Calculated properties

1. copper magnesium tin sulfide (space group I-42m, #121), Li_Mg, in the growth that favours it most: r2SCAN with HSE06 band edges formation energy in the 0 charge state with the Fermi level at the valence band maximum 0.80 eV, formation energy in the -1 charge state with the Fermi level at the valence band maximum 0.91 eV
2. Ag3 S2 Sb1 Se2 (space group C2, #5), N_S, in the growth that favours it most: r2SCAN+rVV10 with HSE06 band edges formation energy in the +1 charge state with the Fermi level at the valence band maximum 3.40 eV, formation energy in the 0 charge state with the Fermi level at the valence band maximum 3.98 eV, formation energy in the -1 charge state with the Fermi level at the valence band maximum 4.23 eV